Simulation summary

SrPd2Al2 (I4/mmm) by linear response in PBEsol -> EPC constant λ 0.49